Simulation summary

When adsorbed Mo(NH)(OH)Cl2 on β-phase Mo2N(001) with a mixed Mo–N termination is calculated with rev-vdW-DF2 (remark: the program warned about an electronic state), the r(N–H) within the adsorbate is 1.03 Å, the r(Mo–O) within the adsorbate is 2.07 Å and the r(O–H) within the adsorbate is 0.98 Å.